At the ωB97M-V/SMD//B3LYP-D4 with no outer waters level, [Sn(C2O4)(OH)2(H2O)2] in water (octahedral, singlet, ligand bound by 2 carboxyl O; ligand, in any protonation state: oxalate) shows a Wiberg bond order of the Sn–O(carboxyl) bond of 0.43, a Sn-OH bond order (Wiberg) of 0.66 and a Sn–OH2 Wiberg bond index of 0.32.